Calculated properties

## Fe₃SrCsO₆ (P2₁, no. 4)
HSE06 hybrid DFT results
largest local moment: 3.73 μB
net magnetization: 0.00 T
energetic preference for ferromagnetism over the lowest-lying alternative ordering: -264 meV per magnetic atom

## MnInO₅As (P-1, no. 2)
r2SCAN+U+rVV10 results
largest local moment: 4.19 μB
net magnetization: 0.00 T
energetic preference for ferromagnetism over the lowest-lying alternative ordering: -11 meV per magnetic atom

## Mn₃Zr₂Si (P6₃/mmc, no. 194)
DFT (PBEsol) results
remark: the magnetic order is undecided
largest local moment: 0.72 μB
net magnetization: 0.00 T
modulus of the electron spin polarization P(E_F): 0.00 %
energetic preference for ferromagnetism over the lowest-lying alternative ordering: -1 meV per magnetic atom

## FeCuAsI (Cm)
r2SCAN+rVV10 results
largest local moment: 3.13 μB
net magnetization: 0.00 T

## CoMo₂As₃ (C2/m, no. 12)
r2SCAN+rVV10 results
remark: the magnetic order is undecided
largest local moment: 1.01 μB
net magnetization: 0.13 T
modulus of the electron spin polarization P(E_F): 5 %
energetic preference for ferromagnetism over the lowest-lying alternative ordering: 3 meV per magnetic atom

## V₂Cs₂Te₂S (Cmmm, no. 65)
r2SCAN+rVV10 results
largest local moment: 2.30 μB
net magnetization: 0.00 T
energetic preference for ferromagnetism over the lowest-lying alternative ordering: -171 meV per magnetic atom

## Ag₂FeMg (Pmma, no. 51)
r2SCAN meta-GGA results
remark: the magnetic order is undecided
largest local moment: 3.10 μB
net magnetization: 0.51 T
modulus of the electron spin polarization P(E_F): 38 %
energetic preference for ferromagnetism over the lowest-lying alternative ordering: 1 meV per magnetic atom

## CrFeMnLaN₄ (P1, no. 1)
r2SCAN meta-GGA results
remark: the magnetic order is undecided
largest local moment: 3.24 μB
net magnetization: 0.08 T
modulus of the electron spin polarization P(E_F): 19 %

## Fe2NiGa4 (I4/mmm)
r2SCAN meta-GGA results
largest local moment: 2.35 μB
net magnetization: 0.00 T
modulus of the electron spin polarization P(E_F): 0.00 %
energetic preference for ferromagnetism over the lowest-lying alternative ordering: -165 meV per magnetic atom

## CoLaSrSbO₆ (Pc, no. 7)
r2SCAN+U results
largest local moment: 2.62 μB
net magnetization: 0.00 T
energetic preference for ferromagnetism over the lowest-lying alternative ordering: -9.2 meV per magnetic atom

## Cu₆Si₈CO₂₂F₄ (P-1, no. 2)
r2SCAN+U+rVV10 results
remark: the magnetic order is undecided
largest local moment: 0.76 μB
net magnetization: 0.13 T
energetic preference for ferromagnetism over the lowest-lying alternative ordering: 0.0 meV per magnetic atom

## Mn7OsIr2Ga2 (P-4m2)
r2SCAN meta-GGA results
largest local moment: 3.70 μB
net magnetization: 0.23 T
modulus of the electron spin polarization P(E_F): 9 %
energetic preference for ferromagnetism over the lowest-lying alternative ordering: -249 meV per magnetic atom